{"formula": "unsupported (111) nanosheet comprising 6 cationic layers of m-HfO2 (P21/c)", "case": "Hf-site Gd doping in the outermost metal layer, 2 Gd and 1 vacant O site per 49 Å² of film, uncapped", "xc": "PBEsol on r2SCAN+rVV10 geometries", "remark": "not checked against measurements", "solution energy (taking up bixbyite Gd2O3 and giving off monoclinic HfO2) [eV per Gd]": -0.350, "change on doping in the vacuum-level step (face near the dopants minus far face) [eV]": -0.31}
{"formula": "a free-standing (-111) film of 6 cation layers cut from monoclinic (P21/c) ZrO2", "case": "bare, doped with 2 Gd for Zr and 1 O vacancy per 44 Å² cell, dopants in the second cation layer", "xc": "PBEsol on r2SCAN+rVV10 geometries", "remark": "not checked against measurements; includes a move of the O vacancy to the surface", "solution energy (taking up bixbyite Gd2O3 and giving off monoclinic ZrO2) [eV per Gd]": 0.122, "change on doping in the vacuum-level step (face near the dopants minus far face) [eV]": -0.32}